Calculations on the gas-phase dissociation YCl2(NEtMe) → YCl(NEtMe) + Cl with B2GP-PLYP-D3(BJ)//ωB97X-D3(BJ) (remark: not checked against measurements) yield a bond dissociation energy at 0 K of 5.36 eV. With HSE06, we obtain for the Cl interstitial (Cl<sub>i</sub>) in Si (total spin moment of 0 μB in the +1 charge state and 1 μB in the 0 charge state) (remark: depends on the cell's size; such barriers missed their lab check, and real ones can be far lower) a Marcus capture barrier (electron capture at charge +1) of 0.01 eV. Calculations on an In atom (bonded to 5 O; 3.49 Å from the defect) at an O vacancy holding one H (charge -1; as H on metal; the missing O was bonded to 1 In, 2 Ga and 1 Zn; nearest metals Zn at 1.8 Å, In at 2.2 Å, Ga at 2.4 Å, Ga at 3.1 Å and Zn at 3.4 Å) in a-In–Ga–Zn–O with cation ratio In:Ga:Zn = 1:2:1 with LAK on r2SCAN geometries (remark: such values missed their lab check, which had only other elements; a learned potential made the glass; it may ionize in a larger cell; metals trap two of the electrons, and in HSE06 such forms are almost never as stable as charge +1) yield a quadrupole coupling C_Q of ¹¹⁵In of -270 MHz. Calculations on the gas-phase reaction Nb(CH3O)5 → Nb(CH3O)3(HCHO) + CH3OH with r2SCAN-D4//PBE0-D3(BJ) (remark: not checked against measurements) yield a reaction enthalpy at 298 K of 164.3 kJ/mol. With r2SCAN ΔSCF on r2SCAN+rVV10 geometries, we obtain for a surface W atom (bonded to 10 W, and to 2 C of the adsorbate; level with the adsorbate-free surface's top heavy atom; one of 2 alike) beside intact adsorbed 3-hexyne on bare W(110) surface (adsorbed at a surface density of 0.88 × 10¹⁴ per cm²) (remark: its lab check passed, but had no case like this) a core-level W 4f7/2 binding energy (from the Fermi level, calibrated to one measured line) of 31.37 eV, a core-level W 4f7/2 binding-energy shift (relative to the substrate's own line) of -0.03 eV, an initial-state part of the W 4f7/2 shift (relative to the substrate's own line) of 0.12 eV and a final-state (screening) part of the W 4f7/2 shift (relative to the substrate's own line) of -0.15 eV. Calculations on gadolinium-doped tetragonal ZrO<sub>2</sub> (space group P42/nmc) with Gd on 6.25% of its cation sites and compensating vacancies on 1.56% of its O sites (in-plane cell vectors of the polar phase's (111) plane scaled by -1% biaxial strain, own orientation of lowest energy, one special quasi-random Zr<sub>30</sub>Gd<sub>2</sub>O<sub>63</sub> cell) with LDA (remark: not checked against measurements) yield a mean optical permittivity of 5.53. With transition-state theory on ωB97M(2)//ωB97M-V, we obtain for the gas-phase reaction TiH4 + H2S → TiH3(SH) + H2 (remark: not checked against measurements; the reactants first form a complex; a lower saddle may have been missed; the barrier from the reactants' complex may be much higher; at the collision or kT/h limit) a log10 of the rate per molecule in s⁻¹ under 100 Pa of the co-reactant (200 °C) of 6.9, a log10 of the rate per molecule in s⁻¹ under 100 Pa of the co-reactant (300 °C) of 6.9 and a log10 of the rate per molecule in s⁻¹ under 100 Pa of the co-reactant (400 °C) of 6.8. With rev-vdW-DF2//r2SCAN+rVV10, we obtain for the reaction SiH2Cl* → SiH* + HCl(g) (elimination from an adsorbed fragment; the group's Cl leaves with one of its own H atoms) at the two atoms of one dimer (Ge-SiH2Cl and Ge-H) on 2×1-reconstructed Si(001), otherwise H-terminated (in-plane supercell area 2.36 nm²) (remark: not checked against measurements) a reaction energy (to the separated products) of 2.57 eV, a reaction energy (to the adsorbed products, before desorption) of 2.35 eV and a desorption energy of the gaseous product of 0.22 eV. With r²SCAN, we obtain for a V_O defect in the TaN(001)–a-Al<sub>2</sub>O<sub>3</sub>–TaN(001) sandwich (interface #1, 7.1 Å from the electrode's outermost atomic layer, in amorphous Al<sub>2</sub>O<sub>3</sub>, CN = 3 (Al), 8.0×10¹³/cm²) (remark: one site in one model; not checked against measurements) a formation energy at the electrode's Fermi level (against O2 molecules) of 6.72 eV and an energy to move this site's O to the nearer interface (negative if favourable) of 1.38 eV. With ωB97M-V//ωB97X-D3(BJ), we obtain for gaseous AsH2(NMe2) (name: (dimethylamino)arsine) (remark: not checked against measurements) a vertical ionization energy of 8.55 eV and an adiabatic ionization energy of 7.76 eV. Calculations on H migration by the interstitial mechanism in Pd2Si (P-62m) (no tunneling, in the fastest direction, within the (001) plane) with r2SCAN + harmonic transition-state theory (remark: not checked against measurements) yield a log10 of the diffusivity in m²/s (100 °C) of -9.4, a log10 of the diffusivity in m²/s (400 °C) of -8.3, a log10 of the diffusivity in m²/s (800 °C) of -7.8, an activation energy of diffusion (Arrhenius slope at 400 °C) of 0.17 eV and a log10 of the diffusion prefactor D0 in m²/s (400 °C) of -7.0. Calculations on a Cl atom (bonded to 3 F, and to O of the surface) of intact adsorbed ClF3 on a-HfO<sub>2</sub> with OH coverage of 6.7 nm⁻² (adsorbed at a surface density of 0.84 × 10¹⁴ per cm²) with r2SCAN ΔSCF on r2SCAN+rVV10 geometries (remark: not checked against measurements; one small patch, and a learned potential made the glass; at best metastable, as a reacted form is lower) yield an initial-state part of the Cl 2p3/2 shift (relative to Cl bonded to 3 F in gaseous ClF3) of -2.01 eV.